{"formula": "Ta4SeS11", "sg": "Pm", "xc": "MVS", "optical transition energy (median) [eV]": 3.775}
{"formula": "Na6AsPS8", "sg": "Pm, No. 6", "xc": "r²SCANh", "optical transition energy (median) [eV]": 8.252}